Compound, Symmetry, System, Method, Remark, Result
HfRh6Sn, P4/mmm, "lead on the tin site (Pb_{Sn}), on 1 of 4 sublattice sites", r2SCAN+SOC, -, ΔE_sub 1.18 eV
ordered NaAlS0.5Se1.5, C2, "tin on the aluminum site (Sn_{Al}), on 1 of 8 sublattice sites", PBEsol, -, computed energy of the lowest unoccupied state relative to the highest occupied state 0.030 eV
Sc4ZrN5, Immm, "(010) surface, 8.9 Å film", HSE12s, -, computed band gap E_g 0.00 eV
HfTi4Mo3Si8, Pmm2, -, PBEsol, -, a-axis length 3.092 angstrom; b 8.052 angstrom; c lattice constant 9.484 angstrom
Sc4CuAg5, Cmmm, -, r2SCAN, -, ρ 6.984 g/cm3; average nearest-neighbor distance ⟨d_NN⟩ 2.883 angstrom; a-axis length 4.899 angstrom; b 15.51 angstrom; c lattice constant 4.898 angstrom; average distance between Ag and its 14 nearest neighbours 3.082 angstrom
Mg4Au2In, R-3m, "(10-11) surface, 7.9 Å film", r2SCAN, -, average nearest-neighbor distance ⟨d_NN⟩ 2.700 angstrom; separation of the film's two opposite outermost atomic planes 6.973 angstrom; minimum interatomic distance 2.631 angstrom
BaZrAs2O8, P-3, "bismuth on the arsenic site (Bi_{As}), on 1 of 6 sublattice sites", HLE17, -, computed widest band gap in the vicinity of the Fermi level 2.256 eV; computed energy of the lowest unoccupied state relative to the highest occupied state 2.179 eV
Hf2Zr7, P-62m, "titanium on the zirconium site (Ti_{Zr}) (11-fold site), on 1 of 21 sublattice sites", SevenNet-0 (machine-learned potential), -, ΔE_sub 0.01 eV
CdSn2I6, C2/m, "sheet, 1 layer", r2SCAN+D3(BJ)-ATM, -, conduction band minimum below the vacuum level 3.66 eV
ordered In0.75Ga0.25Se, Pm, "ultrathin sheet, number of layers: 1", r2SCAN+D3(BJ), -, electron effective mass m* 0.19 m₀
ordered Ti5Ge1.5Si1.5, P-62m, -, HSE06, -, electronic DOS in a window of about ±0.4 eV centered on the Fermi energy 0.423 states/eV per atom
SnGePbSi5, Cm, "neutral antisite tin on the silicon sublattice (Sn_{Si}) (site 3 of 3), supercell size: 32 atoms, reference: pure elements", PBEsol, -, E_f 0.04 eV
TiNbCAs, P-3m1, -, optB88-vdW, -, electronic DOS in a window of about ±0.4 eV centered on the Fermi energy 0.302 states/eV per atom
HfZrPtTe6, P3m1, "neutral tellurium vacancy defect (v_{Te}) (site 3 of 6), supercell size: 36 atoms, reference: pure elements", optB86b-vdW, doubtful: it includes the strain energy of another functional's geometry, E_f 3.42 eV
Ti3Nb2Ru5, P4/mmm, "(101) slab, d_slab = 9.0 Å", r2SCAN, -, average nearest-neighbor distance ⟨d_NN⟩ 2.581 angstrom; separation of the film's two opposite outermost atomic planes 8.084 angstrom; minimum interatomic distance 2.487 angstrom
Ca2InGaN2, P4mm, "Al substituting for Ga, 1 in 4", HSE12s, -, electronic DOS in a window of about ±0.4 eV centered on the Fermi energy 0.093 states/eV per atom